[PBEsol ΔSCF on r2SCAN+rVV10 geometries] bare C54-TiSi2(001), surface Ti atom (bonded to 8 Si, and to I of the adsorbate; level with the adsorbate-free surface's top heavy atom; one of 2 alike) beside intact adsorbed SiH2I2, coverage 0.64 per nm² (remark: its lab check passed, but had no case like this; the thin slab distorts; the surface is metastable, as it has a lower form; its calibration, in a metal, may not carry over; at best metastable, as a reacted form is lower): core-level Ti 2p3/2 binding energy (from the Fermi level, calibrated to one measured line) = 453.82 eV
[HSE06 ΔSCF] (001)Si/Si4O5N2 structure, Si atom (bonded to 2 O at 1.63 to 1.64 Å and 2 N at 1.71 to 1.75 Å; 3.9 Å from the defect's centre; 1.9 Å into the amorphous Si4O5N2 from the interface) at interstitial H (charge -1; 1.9 Å into the Si from the interface) in a stack (remark: atoms' shifts narrowly missed their lab check; one small model of the interface; the frozen core made Si's shifts 12% too large in test molecules): core-level Si 2p binding-energy shift (relative to the same atom without the defect) = -0.79 eV
[optB88-vdW//r2SCAN+rVV10] Mo (110), bare, reaction RuCpEt(CO)2 → C9H9O2Ru* + H* (by C-H scission; RuCpEt(CO)2 = dicarbonyl(cyclopentadienyl)(ethyl)ruthenium), lateral cell area: 1.12 nm² (remark: not checked against measurements): reaction energy (from the separated reactants to the adsorbed products) = -4.19 eV
[LAK] Lu5In3 intermetallic in P6_3/mcm, DFT-r2SCAN optimised crystal structure (remark: a lower, magnetic state may exist): ballistic conductance per area (across the (0001) plane) = 0.319 ×10¹⁵ S/m², ballistic conductance per area (across the (10-10) plane) = 0.277 ×10¹⁵ S/m², ballistic conductance per area (across the (11-20) plane) = 0.288 ×10¹⁵ S/m², ballistic conductance per area (across the (10-11) plane) = 0.319 ×10¹⁵ S/m²
[r2SCAN] Mo at the [1-210](10-13) STGB in hcp Ru (tilt axis [1-210], boundary plane (10-13)), 1 solute atom per 0.67 nm² (remark: not checked against measurements; the host has moments that may be an artifact): free-surface segregation energy from a substitutional site in bulk Ru (negative if bound) (solute at its most stable site on either fracture surface) = -0.25 eV
[r2SCAN on HSE06 geometries] 4H-SiC in P63mc, interstitial Ti, 4H polytype, charge +3, spin 1/2, about Cs symmetry, nucleus: C with 4 Si at 1.91 to 2.13 Å and 1 Ti at 1.96 Å, 1.96 Å from the atom with the most spin (remark: a mean over unlike nuclei or directions; in a test radical the isotropic part was over 25% off the all-electron value): isotropic ¹³C hyperfine coupling a = -2.60 MHz, axial ¹³C hyperfine coupling b (A∥ = a + 2b) = -2.26 MHz
[ωB97M-V//ωB97X-D3(BJ)] gas-phase dissociative electron attachment e⁻ + AlH(NHtBu) → AlH⁻ + NHtBu (remark: not checked against measurements): thermochemical threshold energy at 0 K = 2.59 eV
[ωB97X-D3(BJ)] gaseous SnMeCl, name: chloro(methyl)tin: zero-point energy = 0.981 eV, lowest harmonic wavenumber = 57 cm-1, highest harmonic wavenumber = 3153 cm-1
[r2SCAN] Ni-doped tetragonal (P42/nmc) Hf0.5Zr0.5O2 with Ni on 9.38% of cation sites and compensating vacancies on 4.69% of O sites, zero external stress, random alloy modelled by one Zr15Hf14Ni3O61 SQS (remark: not checked against measurements; the tetragonal cell is distorted, and is tetragonal only on average): shortest edge of the pseudocubic cell = 5.065 Å, middle edge of the pseudocubic cell = 5.068 Å, longest edge of the pseudocubic cell = 5.140 Å
[CCSD(T)//ωB97X-D3(BJ)] gas-phase dissociative electron attachment e⁻ + AsH2(OEt) → AsH2⁻ + OEt (remark: not checked against measurements; a structure keeps a stray imaginary mode): thermochemical threshold energy at 0 K = 1.66 eV
[scalar-relativistic CCSD(T)] two-atom system of uncharged Xe and Tl in free space, lowest electronic state found, relative to the separated-atom limit (remark: not checked against measurements): interaction energy (0.45 Å apart) = 6497.2 eV, interaction energy (0.5 Å apart) = 4731.0 eV, interaction energy (0.6 Å apart) = 2667.8 eV, interaction energy (0.7 Å apart) = 1558.9 eV, interaction energy (0.9 Å apart) = 606.3 eV, interaction energy (1 Å apart) = 387.5 eV
[r2SCAN + a Boltzmann size-effect model] orthorhombic Ni3Sb, upper face (100), I parallel to the (100) plane and ⊥ [001], single grain, diffuse surfaces (p = 0), lattice parameters with a less than b (remark: not checked against measurements; its bulk resistivity comes from a calculation that missed its lab check): thin-film resistivity at 295 K (5 nm thick) = 26.1 μΩ cm, thin-film resistivity at 295 K (10 nm thick) = 21.0 μΩ cm, thin-film resistivity at 295 K (20 nm thick) = 18.1 μΩ cm
[r2SCAN+rVV10] freestanding HfO2 membrane with (101) faces and 5 cation layers, derived from the tetragonal P42/nmc polymorph, top and bottom surfaces each with 1 HCl added per 45 Å², Miller indices of the 3.6 × 3.6 × 5.2 Å cell (remark: not checked against measurements): surface energy (mean of both faces, relative to the crystal and free HCl at 0 K) = 0.8 J/m2, energy relative to the bulk monoclinic (P21/c) phase and free HCl at 0 K = 342.7 meV per cation, energy of the crystal that it was cut from relative to the bulk monoclinic (P21/c) phase = 127.8 meV per cation, energy change from the bare film (per HCl taken up, negative if favorable) = -2.195 eV
[r2SCAN-D4//ωB97X-D3(BJ)] gas-phase dissociation TaCl3(OiPr) → TaCl3 + OiPr (remark: not checked against measurements; a ground state's spin is unsure): bond dissociation energy at 0 K = 4.57 eV
[RPBE//rev-vdW-DF2] scission of surface-bound CH2C into surface-bound CH2 and a carbon adatom on the Al termination of Al3Ti(110) (remark: not checked against measurements): reaction energy (each species adsorbed separately) = 0.75 eV
[HSE06+rVV10 on r2SCAN+rVV10 geometries] Ta single atom on defective free-standing 1H-WSe2 monolayer with a seven-atom vacancy (1 W + its 6 Se neighbours), adsorption site, 74-atom periodic sheet: highest filled level relative to the vacuum (on the atom's side) = -5.43 eV, lowest empty level relative to the vacuum (on the atom's side) = -5.13 eV
[DD-RSH-CAM] monoclinic ZrO2, copper replacing zirconium (Cu_Zr) (remark: less sure for a partly filled d or f shell; the carriers may be the host's own; a charge may not be stable; this method missed its lab check): transition level above valence band (+3/+1) = 0.83 eV, transition level below conduction band (+3/+1) = 5.46 eV
[RPBE + harmonic transition-state theory on rescaled rev-vdW-DF2 geometries and vibrations] outward diffusion of N at the stepped Ir(211) surface, 1.4 N atoms/nm², from its most stable site up to 2.15 Å deep to that on the surface: log10 of the rate constant in s⁻¹ (200 °C) = 11.8, log10 of the rate constant in s⁻¹ (300 °C) = 12.1, log10 of the rate constant in s⁻¹ (400 °C) = 12.2
[ωB97M-V/SMD//B3LYP-D4 with no outer waters] aqueous conversion of [TaO(C3H7NO2)(OH)3(H2O)] (distorted octahedral, singlet, ligand bound by 1 carboxyl O, protonated at amine N) to [TaO(C3H6NO2)(OH)2(H2O)] (octahedral, singlet, ligand bound by 1 amine N and 1 carboxyl O), balanced by liquid water; ligand, in any protonation state: L-alaninate (remark: not checked against measurements): standard Gibbs energy change at 25 °C = -15.2 kJ/mol
[scalar-relativistic PBE0] two-atom system of uncharged Ti and Fe in free space, classical trajectories on the repulsive branch of the lowest potential curve found, at the stated c.m. energy (remark: not checked against measurements): momentum-transfer cross section (at 100 eV) = 2.77 Å², momentum-transfer cross section (at 300 eV) = 1.76 Å², momentum-transfer cross section (at 1000 eV) = 0.987 Å², momentum-transfer cross section (at 3000 eV) = 0.498 Å²
[r2SCAN on r2SCAN+rVV10 geometries] free-standing (101) slab of polar orthorhombic (Pca21) Hf0.5Zr0.5O2 with 8 cation layers, polar axis c, Hf and Zr in alternate planes, with 1 × (O²⁻ added on the positive face and O²⁻ taken off on the negative face) per 37 Å² cell (remark: not checked against measurements): energy of the crystal that it was cut from relative to the bulk monoclinic (P21/c) phase = 54.6 meV per cation
[transition-state theory on optB88-vdW//r2SCAN+rVV10] pristine (100) surface of TiN, trimethylamine adsorbed, at a gas pressure of 10 Pa, in a 1.16 nm² simulation cell (remark: not checked against measurements): log10 of the equilibrium fractional coverage by the intact molecule, ignoring reactions (250 °C) = -3.1
[HISS] an O vacancy near the interface of amorphous ZrO2 on amorphous Al2O3, 3.1 Å into the amorphous ZrO2 from interface 2, at a site bonded to 2 Zr, Fermi level at the VBM of amorphous ZrO2, against O2 molecules (remark: one site in one model; a lower structure may be missing; not checked against measurements): formation energy (charge +2) = -2.62 eV
[RPBE on r2SCAN geometries] Au atom inserted into amorphous Ta50N32O18, relaxed from the largest voids, site-averaged (remark: not checked against measurements; a learned potential made the glass): solution energy (against bulk Au) = 1.19 eV
[ωB97M-V//ωB97X-D3(BJ)] gas-phase dissociative ionization e⁻ + InMe(SMe) → InMe + SMe⁺ + 2 e⁻ (remark: not checked against measurements): thermochemical threshold energy at 0 K = 10.74 eV
[RPBE//r2SCAN+rVV10] Si(111) whose top-layer Si atoms each carry one H, etch step (*Si)GeH2F + HF(g) → *SiH + GeH2F2(g) (HF breaking the last Ge-Si back bond), lateral cell area of 1.15 nm² (remark: r2SCAN+rVV10 missed its lab check on barriers): activation barrier (from the adsorbed state) = 1.89 eV, transition-state energy (relative to the separated reactants) = 1.71 eV, reverse barrier (from the adsorbed products) = 2.00 eV
[PBE0-D3(BJ)/SMD//B3LYP-D4] aqueous-phase reaction Si(GeH3)2(OH)-SiH3 + OH⁻ (Si–Si cleavage, SiGe cluster model), 3 additional explicit H₂O, etchant at 1 mol L⁻¹, associative reaction path (remark: this method missed its lab check; the change with temperature is unreliable): log10 of the Eyring rate per bond in s⁻¹ (80 °C, 1 mol/L of etchant) = 3.2
[harmonic transition-state theory on r2SCAN+rVV10//rev-vdW-DF2] reaction Ru(dmbd)(CO)3* → Ru(CO)3* + dmbd* on Ru/Si-terminated CsCl-type RuSi(110), dmbd: 2,3-dimethylbutadiene (remark: the same calculation in rev-vdW-DF2 missed its lab check on barriers; the path may rise further; only an estimate, as no saddle converged): log10 of the forward rate constant in s⁻¹ (200 °C) = 5.8, log10 of the forward rate constant in s⁻¹ (300 °C) = 6.9, log10 of the forward rate constant in s⁻¹ (400 °C) = 7.6, log10 of the backward rate constant in s⁻¹ (300 °C, per site at unit coverages) = -7.5, log10 of the reaction probability per collision from the gas (300 °C) = -2.2
[r2SCAN+rVV10] free-standing α-Al2O3(0001) thin film (corundum, R-3c, 8 cation layers), indexing cell 4.8 × 4.8 × 13.0 Å, biaxial strain: -2%, adsorbates: none (remark: not checked against measurements): spacing between cation layers 1 and 2 (counted from the surface, mean of both faces) = 1.759 Å, spacing between cation layers 2 and 3 (counted from the surface, mean of both faces) = 2.247 Å, spacing between cation layers 3 and 4 (counted from the surface, mean of both faces) = 2.189 Å, spacing between cation layers 4 and 5 (counted from the surface, mean of both faces) = 2.175 Å
[r2SCAN] Si vacancy near the interface of SiO2 on 4H-SiC(11-20), 2.2 Å into the 4H-SiC from interface 2, at a site bonded to 4 C, Fermi level at the VBM of 4H-SiC, against Si (remark: one site in one model; the defect moves or rebonds away from this site; includes a wider rearrangement of the stack; not checked against measurements): formation energy (charge +2) = 1.53 eV, formation energy (charge +1) = 2.35 eV, formation energy (charge 0) = 4.40 eV, formation energy (charge -1) = 6.05 eV, formation energy (charge -2) = 8.88 eV
[r2SCAN] Pca2_1 ZrO2:(Al,Si) with 12.5% Al and 6.25% Si on the cation sublattice and 3.12% charge-compensating V_O on the O sublattice, zero external stress, random alloy modelled by one Zr26Al4Si2O62 SQS (remark: not checked against measurements; the polar phase is strongly distorted): lattice constant a = 5.297 Å, lattice constant b = 5.013 Å, lattice constant c = 5.042 Å
[HSE06 ΔSCF on r2SCAN+rVV10 geometries] gaseous hexafluoroacetylacetone (enol) (Hhfac), C atom (bonded to H and 2 C), free molecule: core-level C 1s binding energy (from the vacuum level, calibrated to one measured line) = 291.83 eV, core-level C 1s binding-energy shift (relative to C bonded to 4 H in gaseous CH4) = 0.99 eV